DFT results

formula, symmetry, method, ΔE_f [eV per atom]
LiSrYMg3N4, "Pc, no. 7", r²SCAN, -1.0